- Li2SiS3 (Cmc2_1), at 8 GPa: DFT (r2SCAN) mean atomic volume 16.9 Å³/atom
- Co2NbMg (P4/mmm): PET-OMat-S (machine-learned potential) elastic stiffness c44 61.73 GPa, Poisson's ratio (Voigt–Reuss–Hill average) 0.293, vL (polycrystal) 5.144 km/s, polycrystalline transverse sound velocity 2.786 km/s, θD^el 379.6 K